First-principles data

MoPt2-type VNi2 by RPBE (remark: not checked against measurements) → squared Drude plasma frequency (ħω_p)² along a 41.2 eV², square of the intraband plasma energy along the b axis 26.0 eV², ħ²ω_p² (Drude, E ∥ c) 9.62 eV²